## Ta2GaC MAX phase (P63/mmc, hexagonal), zinc incorporated on the gallium sublattice, site fraction 1/8
optB88-vdW results
remark: doubtful: it includes the strain energy of another functional's geometry
ΔE_sub: 0.34 eV